First-principles data

With SCAN, we obtain for Ge2TeSe (space group Pm) (remark: doubtful: it includes the strain energy of another functional's geometry) a formation energy referenced to the R3m phases of GeTe and GeSe of 15.04 meV/atom.